PBEsol on r2SCAN geometries gives the recoil ejection of W from the surface of pristine W(110) after an uptake of 3.5 O atoms nm⁻² (kick along the outward normal to W, 10 W-W and 1 W-O bonds to the surface, 1.15 Å below the highest atom, 0.85 nm² cell at 0 K) (remark: the same calculation in r2SCAN missed its lab check on differences between elements' cohesive energies; the free atom's calculated spin isn't the real one's) a frozen-atom removal energy (to take neutral W far away with every atom frozen) of 11.86 eV.
r2SCAN+rVV10//rev-vdW-DF2 predicts that the reaction Ni(tmeda)Cl2* → Ni(tmeda)Cl* + Cl* on Ni/Si-terminated NiSi(111) precovered with 5.2 Cl per nm² (1.54 nm² cell, tmeda: tetramethylethylenediamine) (remark: the same calculation in rev-vdW-DF2 missed its lab check on clean surfaces' barriers; the layer rearranges into a higher form than its reference, and a lower one may exist; the search may have missed a lower arrangement of the layer; any barrier to entering the layer is left out; may be bound too weakly, as this method favours another spin; the top lies below the separated reactants or products) has an energy of the transition state relative to the gas-phase reactant of -1.00 eV.
B3LYP-D4/C-PCM gives the initial intermediate of aqueous acid hydrolysis with H₃O⁺ of the Ge-O bond in Ge(OH)₃-OGe(OH)₃, a cluster model for GeO₂ (4 further explicit waters, etchant at 1 mol/L, associative path; at this point: adduct) a Ge-O distance (bond to the leaving group) of 1.785 Å.
LAK with a full core hole on r2SCAN geometries predicts that an O atom (neighbours Zn at 1.88 Å (which has 4 O), Zn at 1.97 Å (4 O), In at 2.09 Å (5 O)) in amorphous InGaZnO_x (In/Ga/Zn molar ratio 3/1/1) (quenched sample no. 6, free of defects, convolved with a 1 eV broadening function, energies calibrated on the observed peak of ZnO) (remark: not checked against measurements; a learned potential made the glass) has a peak cross-section of the O K-edge absorption (1st of 3 peaks) of 0.65 Mb, a peak cross-section of the O K-edge absorption (2nd of 3 peaks) of 0.86 Mb and a peak cross-section of the O K-edge absorption (3rd of 3 peaks) of 0.61 Mb.
optB86b-vdW on r2SCAN geometries gives Sb on Ir's site in IrSi (Pnma) (remark: not checked against measurements) a solution energy (against bulk Sb and bulk Ir) of 2.83 eV.
r2SCAN+rVV10 predicts that the reaction Ge-O + HCl → Ge-Cl + H-O of one molecule with one Ge-O bond in GeO₂ (amorphous) (bond with the minimum transition-state energy among those sampled) (remark: barely checked against measurements; a learned potential made the glass; probably about 0.2 eV too low, to judge by coupled cluster on molecules; a higher saddle may lie on the way) has an activation barrier (from the molecule's lowest state beside the bond) of 0.41 eV.
rev-vdW-DF2 predicts that an ordered monolayer of the amine C4H11N (R-NH2 → RNH2*, R = butyl) on unmodified AlN (101̄0) surface (remark: not checked against measurements; a small difference, which magnifies errors; at one density or more, protons moved, so the layer isn't quite the equation's product) has a reaction energy per added molecule (on going from 2.59 to 3.24 per nm², negative if favourable) of -2.2 eV and a reaction energy per added molecule (on going from 3.24 to 4.32 per nm², negative if favourable) of -2.5 eV.
LDA + Kubo-Greenwood on PBEsol geometries gives randomly placed S atoms on Al sites in Al (Fm-3m) (2.9 per 100 lattice sites, atoms at rest, averaged over directions) (remark: many defects may have changed form on relaxing) a residual resistivity of 10.7 μΩ cm and a residual resistivity per defect concentration of 3.7 μΩ cm per % of sites.
r2SCAN with semicore states gives an O atom (bonded to 3 Ga at 1.81 to 2.05 Å) in amorphous Ga-Zn oxide (Ga:Zn = 2:1) (defect-free, quenched sample 5) (remark: such values missed their lab check; a learned potential made the glass) a quadrupole coupling C_Q of ¹⁷O of 4.45 MHz.
r2SCAN molecular dynamics predicts that the recoil ejection of O from the surface of Ru(0001), with a quarter layer of O in hcp hollows (2×2) (kick 50° from the outward normal at a random open azimuth to the outermost O, which has 3 O-Ru bonds to the surface, 1.01 nm² cell at 0 K) (remark: not checked against measurements) has an outward kinetic energy left to the O once it has escaped (estimated after a recoil of 13.49 eV) of 0.28 eV.
r²SCAN gives Si₃Ge (space group P-4m2) in which C replaces 1.04% of the Si atoms (3.8×10²⁰ cm⁻³) (ordered alloy, periodic array of neutral dopants, site beside 4 Si, at the undoped r2SCAN lattice, site symmetry -42m) (remark: not checked against measurements; another form is close in energy, and other methods may prefer it) a linear lattice strain per dopant density of -8.16 Å³ and a calculated change in the band gap from the dopants' lattice strain alone of -0.021 eV.
RPBE predicts that diffusion of the pair of substitutional In and a vacancy on Al sites in bulk L12 Al3Sc (remark: not checked against measurements) has a migration barrier of 0.99 eV.